## InGaZnO₄ in a low-density amorphous state at 5.53 g/cm³, O atom (bonded to 1 In, 1 Ga and 2 Zn; 3.80 Å from the defect) at interstitial H (charge -1; as H on metal; nearest metals Zn at 1.7 Å, Ga at 1.8 Å, Zn at 2.2 Å, Ga at 2.9 Å and Ga at 3.1 Å)
HSE06 on r2SCAN geometries results
remark: such values missed their lab check; a learned potential made the glass; usually not the lowest form at this charge
¹⁷O quadrupolar coupling constant C_Q: 3.75 MHz